Computed values

crystal	case	functional	remark	NQCC C_Q for ¹⁷O [MHz]	electric field gradient asymmetry parameter
low-density amorphous InGaZnO4 (4.75 g/cm³)	O atom (neighbours Ga at 1.84 Å (which has 3 O), Zn at 1.84 Å (3 O), In at 2.07 Å (5 O); 2.57 Å from the defect) at an O vacancy holding one H (charge +1; as H on metal; the missing O was bonded to 1 Ga and 3 Zn; nearest metals Ga at 1.7 Å, Zn at 2.0 Å, Zn at 2.3 Å, Zn at 2.6 Å and Ga at 3.8 Å)	r²SCAN	such values missed their lab check; a learned potential made the glass	4.09	0.34